When a substitutional Au impurity at the Si site in zincblende Si₀.₅Ge₀.₅ (an ordered alloy, charge 0, spin 1/2, about Cs symmetry, nucleus: Si with 4 Ge at 2.40 to 2.42 Å, 4.5 Å from the atom with the most spin, mean of 2 alike) is calculated with HSE06 (remark: not the lowest state that a search found; the ground state is unsure; sensitive to the k-mesh), the spin density integrated over the atom's Voronoi cell is 0.009 electrons, the s-projected spin magnetization within the atom's PAW sphere is 0.001 electrons, the integrated p spin density inside the atomic PAW sphere is 0.005 electrons and the integrated d spin density inside the atomic PAW sphere is -0.001 electrons. When thermal ALD of Co on Co(0001) from CoCp2, then N2O (doses: 10 Pa for 2 s then 100 Pa for 10 s, with 5 s purges) is calculated with a mean-field microkinetic model on optB88-vdW//rev-vdW-DF2 (worse than guessing on published processes) (remark: this model missed its lab check; the model has no sink for the precursor's carbon, so any that stays limits growth; saturation is unsure, as dense layers rebuild the surface), the low-temperature edge of the ALD window for temperatures scanned from 50 to 400 °C is 325 °C. We ran HISS on an N vacancy with added Cl near the interface of Si3N4 on the polar faces of Al0.25Ga0.75N (1.2 Å into the amorphous Si3N4 from interface 1, the metal face, (0001), of Al0.25Ga0.75N against Si3N4) (remark: one site in one model; not checked against measurements) and found that its defect passivation energy with a reservoir of Cl₂ molecules and a mid-gap Fermi level in Al₀.₂₅Ga₀.₇₅N (negative for an exothermic reaction) is -1.90 eV and its ΔE_pass for HCl → 1/2 H₂ passivation (exothermic < 0), EF at midgap of Al₀.₂₅Ga₀.₇₅N is -0.88 eV. We ran PBEsol on the band of the Si-H stretch of SiH bonded to three Si (one mode per cell) at the reacting site after the step SnH4(g) → SnH3* + H* (at neighbouring atoms of two dimers in one row (bare Si and bare Ge)) on (2×1) reconstruction of clean Si(001) (2.4 nm² supercell) (remark: the product may have lower forms) and found that its average length of the stretching bonds is 1.504 Å. When the reaction CH3OH* → CH2OH* + H* on Rh(211) precovered with 1.7 hfac per nm² (1.78 nm² cell, hfac: hexafluoroacetylacetonate) is calculated with rev-vdW-DF2 (remark: this method missed its lab check on clean surfaces' barriers; the layer has a lower arrangement that the search missed; the layer rearranges into a higher form than its reference, and a lower one may exist; the search may have missed a lower arrangement of the layer), the activation barrier relative to the adsorbed reactant is 0.56 eV and the reverse Ea relative to isolated adsorbed products is 0.64 eV. When Ti substituting for Ru in amorphous Ru₇₂B₂₈ (mean value over the sites sampled) is calculated with RPBE on r2SCAN geometries (remark: not checked against measurements; a learned potential made the glass), the site-substitution energy against elemental bulk Ti and Ru is -1.62 eV. We ran LAK ΔSCF on r2SCAN geometries on an In atom (neighbours O at 2.08, 2.09, 2.17, 2.20, 2.25 and 2.42 Å; nearest metal In at 3.07 Å; 2.6 Å from the defect) at interstitial H (charge +1; as a hydroxyl; nearest metals In at 2.5 Å, In at 2.6 Å, In at 2.7 Å, In at 2.8 Å and In at 2.9 Å) in In₂O₃ in the amorphous state (remark: not checked against measurements; a learned potential made the glass; without the cell's charged background, about 0.2 eV higher per unit of positive charge) and found that its In 3d chemical shift in binding energy, referenced to the average of all In sites in the defect-free film is 0.28 eV. We ran r2SCAN on GaAlAs₂ in the P-4m2 structure with 6.25% C occupancy of the As sublattice (1.4×10²¹ cm⁻³) (atomically ordered alloy, neutral dopants on a regular lattice, r2SCAN cell of the dopant-free crystal, SOC off) (remark: not checked against measurements) and found that its Fermi level penetration into the valence band (rigid bands of the pure host, same hole density) is 0.287 eV and its density of states at the Fermi energy for a rigid-band model of the pristine host with equal hole density is 7.6e+21 per eV per cm³. When a complex of a substitutional Mn impurity at the Ga site and a substitutional Be impurity at the Ga site in alpha-GaN (minimum-energy configuration at every charge state) is calculated with DD-r2SCAN (remark: not checked against measurements), the relaxation volume ΔV_rel of the +1 charge state, Fermi energy at the valence band edge is -6.9 Å^3, the V_rel (q = +1, EF = CBM) is -0.9 Å^3, the dE_f/dε_∥ ((001) biaxial strain, tension positive, charge state +1, EF = E_VBM) is 168 meV/%, the minimum ∂E_form/∂ε over orientations, uniaxial tension along [100] with lateral relaxation, charge state +1, Fermi level at Ev is 50 meV/% and the maximum strain derivative of the defect formation energy over orientations, uniaxial tension along [100], charge state +1, Fermi level at the VBM is 60 meV/%. We ran HSE06 (relaxed in HSE06) + transition-state theory with r2SCAN prefactors on H_i in a-Ga-Zn-O (Ga:Zn = 2:1) (168-atom supercell, sample 8) (remark: a learned potential made the glass; the activation energy is too high, to judge by measurements) and found that its log10 of the defect diffusivity in cm²/s, charge +1, 100 °C is -17.4, its log10 of the defect diffusivity in cm²/s, charge +1, 200 °C is -14.0, its log10 of the defect diffusivity in cm²/s, charge +1, 300 °C is -11.8 and its log10 of the defect diffusivity in cm²/s, charge +1, 400 °C is -10.2. When the etch step (*O)3SiF + HF(g) → (*O)2SiF2 + *OH (HF breaking the Si-O back bond; once the site has reacted with 1 HF) on clean α-quartz SiO₂(0001) with siloxane-bridge termination (1.44 nm² supercell) is calculated with HSE06-D3(BJ)//r2SCAN+rVV10 with a CCSD(T) cluster correction (remark: r2SCAN+rVV10 missed its lab check on barriers), the activation energy from the adsorbed state is 1.35 eV, the transition-state energy minus the sum of the isolated reactant energies is 1.08 eV and the reverse barrier is 0.81 eV. We ran PBEsol on the band of the O-H stretch of OH bonded to three La (3 modes per cell) at the reacting site after the step O-H* + MoO2Cl2 → O-MoO2Cl* + HCl on hydroxylated hexagonal La₂O₃(0001) surface with 10.0 OH/nm² (1.2 nm² supercell) (remark: not checked against measurements; one of several forms of this termination; the product may have lower forms; rough, from few k-points) and found that its IR intensity per cell summed over both in-plane directions is 12 km/mol. When an O atom (bonded to 1 In and 2 Ga; 3.64 Å from the defect) at an O vacancy (charge +2; the missing O was bonded to 3 In and 1 Ga; nearest metals In at 2.0 Å, In at 2.1 Å, Ga at 2.3 Å, In at 2.5 Å and Ga at 3.3 Å) in indium gallium oxide (amorphous, 1 In per 1 Ga) is calculated with HSE06 on r2SCAN geometries (remark: such values missed their lab check; a learned potential made the glass), the nuclear quadrupole coupling constant C_Q of ¹⁷O is 6.12 MHz. We ran r2SCAN on HSE06 geometries on a complex of a substitutional Li impurity at the Ga site and a substitutional C impurity at the O site in beta-Ga₂O₃ in C2/m (charge +1, spin 1/2, on the Ga site with 6 O at a mean 2.00 Å and the O site with 4 Ga at a mean 2.01 Å, about Cs symmetry, nucleus: O with 4 Ga at 1.85 to 2.09 Å, 3.87 Å from the atom with the most spin, mean of 2 alike) (remark: this charge is never the stable one; in a test radical the isotropic part was over 25% off the all-electron value) and found that its a_iso(¹⁷O) is -5.71 MHz and its uniaxial hyperfine constant b of the oxygen-17 nucleus (A∥ = a + 2b) is -1.08 MHz. We ran r2SCAN+rVV10 on a surface Zn atom (bonded to O and 2 F, and to 2 F of the adsorbate; 2.6 Å below the adsorbate-free surface's top heavy atom) beside intact adsorbed MoF6 on ZnO(101̄0) (wurtzite), fluorinated, 11.9 F per square nanometre (0.75 nm⁻² coverage) (remark: the surface is metastable, as it has a lower form; partly dissociated, with a bond stretched by over 18%; at best metastable, as a reacted form is lower; a bond of the surface opens) and found that its Zn–O bond length is 1.94 Å, its length of the shortest zinc–fluorine bond is 1.96 Å, its longest Zn–F bond length is 2.04 Å, its shortest surface–adsorbate Zn–F distance is 2.05 Å and its max. Zn-F bond length (substrate-adsorbate) is 2.09 Å. We ran DLPNO-CCSD(T)/CBS//B3LYP-D4 plus ωB97M-V/SMD solvation on the aqueous-phase reaction between HF and GeH₂F(SiH₃) forming GeH₂F₂ and SiH₄ (solutes in molecular (undissociated) form, 1 M in pure water, implicit solvation only) (remark: checked against only a few measurements; the continuum hydrates HF too weakly) and found that its Gibbs free energy change for the reaction at 25 °C is -51.7 kJ/mol. When 1L CuBiP₂S₆ (CuInP₂S₆ prototype) (relaxed from a polar start, dipole up) is calculated with r2SCAN (remark: not checked against measurements; another form is lower than the polar one), the unit-cell parameter is 6.287 Å, the vertical distance between the topmost and bottommost atoms is 3.46 Å, the out-of-plane dipole moment per unit area P_2D (positive upward) is 2.49 pC/m and the step in the planar-averaged electrostatic potential, upper vacuum minus lower is 0.282 V. When a heterobilayer of SnSSe over ZrS₂, stacked AbC AcB, with atomic planes Se, Sn, S from the bottom up in the upper layer (stacking order: bottom → top, anions: uppercase, in-plane lattices: strained to match) is calculated with rev-vdW-DF2 (remark: not checked against measurements), the calculated band-gap energy is 0.68 eV. When the F interstitial at the (111) twin boundary of MnP-type NiSi (number of solute atoms per unit GB area = 0.88 nm⁻²) is calculated with r2SCAN (remark: not checked against measurements), the E_seg at the most stable site vs. the same site type in bulk NiSi (negative if bound) is -1.65 eV. We ran PBE0-D3(BJ)/SMD//B3LYP-D4 on H₃O⁺-assisted cleavage of the Nb–N bond in NbO(OH)₂-NHNbO(OH)₂ (a model cluster for the oxidized niobium nitride surface) by HF in water (via initial addition of the incoming ligand to the metal, 1 M etchant as a preformed complex, 3 added explicit waters) (remark: this method missed its lab check; the change with temperature is unreliable; the metal has fewer neighbors than in many solids, so may react far more easily than its film; the metal may hold too few waters; ωB97M-V's barriers on metals are below measured ones; forms with a further bridge, which can be much lower, were left out) and found that its log10(k_Eyring/s⁻¹) per bond at 80 °C with 1 mol/L pre-associated etchant is 8.6. When Co(acac)3 adsorbed on Co/Si-terminated CoSi(100) precovered with 1.9 N(CH3)2 per nm² (1.56 nm² cell, acac: acetylacetonate) is calculated with rev-vdW-DF2 (remark: this method missed its lab check on clean surfaces), the E_ads (negative if bound) is -1.11 eV and the change in adsorption energy relative to the clean surface (positive = weaker binding) is 1.05 eV. We ran optB86b-vdW on r2SCAN geometries on a substitutional La impurity at the vanadium site in N1 V1 in P6̄m2 (chemical potentials bounded by the elemental phases or spontaneous vacancy formation, competing compounds not considered) (remark: not checked against measurements) and found that its solution energy of La under V-rich conditions, relative to bulk La is 7.19 eV and its solution energy of La under N-rich conditions, relative to bulk La is 4.46 eV. When a substitutional Tc impurity at the Al site in sapphire (Al₂O₃) (charge -1, spin 1/2, about C3 symmetry, nucleus: O with 3 Al at 1.81 to 1.98 Å and 1 Tc at 2.10 Å, 2.1 Å from the atom with the most spin, mean of 3 alike) is calculated with r2SCAN on HSE06 geometries, the ¹⁷O quadrupolar coupling constant CQ is 2.32 MHz and the spin density integrated over the atom's Voronoi cell is 0.023 electrons. We ran BEEF-vdW on rev-vdW-DF2 geometries on an ordered monolayer of the thiol C18H38S (R-SH → RS* + ½ H2, R = octadecyl) on bare (100) surface of ZrN (remark: this kind of calculation missed its lab check) and found that its surface density that minimises the energy per adsorbed molecule (3.18, 3.82 and 4.77 compared) is 4.77 molecules/nm².